DFT results

r2SCAN+rVV10 run on perovskite CaTiO₃ supercell of 8 formula units with 2 Ca replaced by Gd and another 1 Ca removed, lowest in energy of the configurations tested, no applied stress, space group Pm, referred to pseudocubic axes a ≤ b ≤ c (remark: not checked against measurements; the perovskite cell's tilts and polarity may come from its cation order) finished: mean bond angle at the anions that join octahedra = 153.1 degrees, largest deviation of a cell angle from 90° = 1.1 degrees
DFT (PBEsol) run on CaTiO₃-based perovskite alloy with 1 La on the Ca sublattice and 1 Sc on the Ti sublattice per 8 formula units, single stress-free SQS cell, P1, axes apc ≤ bpc ≤ cpc (remark: not checked against measurements; the perovskite cell's tilts and polarity may come from its cation order) finished: mean bond angle at the anions that join octahedra = 153.3 degrees, largest deviation of a cell angle from 90° = 1.1 degrees